{"formula": "clean (110) facet of W", "case": "reaction MoO2(acac)2 → C10H13MoO6* + H* (by C-H scission; MoO2(acac)2 = bis(acetylacetonato)dioxomolybdenum) at a full inhibitor layer of acetic acid (bound by AcOH → C2H3O2* + ½ H2; 7.4 per nm²), less one molecule per cell,, lateral cell area: 1.48 nm²", "xc": "r²SCAN+rVV10", "dTS(C–H), reacting atoms [angstrom]": 1.63, "dTS(H–W), reacting atoms [angstrom]": 1.90, "dTS(C–W), reacting atoms [angstrom]": 2.69}
{"formula": "clean (0001) facet of Ru", "case": "reaction NiCp2 → C10H9Ni* + H* (by C-H scission; NiCp2 = bis(cyclopentadienyl)nickel) at a full inhibitor layer of (dimethylamino)trimethylsilane (bound by SiMe3(NMe2) → SiC5H14N* + ½ H2; 1.9 per nm²), lateral cell area: 1.57 nm²", "xc": "r²SCAN+rVV10", "remark": "the inhibitors move aside, over an unknown barrier", "dTS(C–H), reacting atoms [angstrom]": 1.59, "dTS(H–Ru), reacting atoms [angstrom]": 1.63, "dTS(C–Ru), reacting atoms [angstrom]": 2.07}
{"formula": "clean (111) facet of Cu", "case": "reaction Ru(EtCp)2 → C14H17Ru* + H* (by C-H scission; Ru(EtCp)2 = bis(ethylcyclopentadienyl)ruthenium) at a full inhibitor layer of 1,2-ethanedithiol (bound by ethanedithiol → C2H5S2* + ½ H2; 6.1 per nm²), less one molecule per cell,, lateral cell area: 1.48 nm²", "xc": "r²SCAN+rVV10", "remark": "the inhibitors move aside, over an unknown barrier; the reference layer relaxed to a lower form", "dTS(C–H), reacting atoms [angstrom]": 1.86, "dTS(H–Cu), reacting atoms [angstrom]": 1.62, "dTS(C–Cu), reacting atoms [angstrom]": 2.25}
{"formula": "clean (111) facet of Rh", "case": "reaction Ru(EtCp)2 → C14H17Ru* + H* (by C-H scission; Ru(EtCp)2 = bis(ethylcyclopentadienyl)ruthenium) at a full inhibitor layer of (dimethylamino)trimethylsilane (bound by SiMe3(NMe2) → SiC5H14N* + ½ H2; 2.0 per nm²), lateral cell area: 0.99 nm²", "xc": "r²SCAN+rVV10", "remark": "r2SCAN+rVV10's magnetism here may be an artefact", "dTS(C–H), reacting atoms [angstrom]": 1.49, "dTS(H–Rh), reacting atoms [angstrom]": 1.63, "dTS(C–Rh), reacting atoms [angstrom]": 2.25}
{"formula": "pristine W-terminated WC(0001) surface", "case": "reaction Hf(NMe2)4 → C8H23HfN4* + H* (by C-H scission; Hf(NMe2)4 = tetrakis(dimethylamido)hafnium) at a full inhibitor layer of aniline (bound by aniline → C6H6N* + ½ H2; 3.4 per nm²), less one molecule per cell,, lateral cell area: 0.88 nm²", "xc": "r²SCAN+rVV10", "remark": "the layer has a lower form", "dTS(C–H), reacting atoms [angstrom]": 1.50, "dTS(H–W), reacting atoms [angstrom]": 1.86, "dTS(C–W), reacting atoms [angstrom]": 2.58}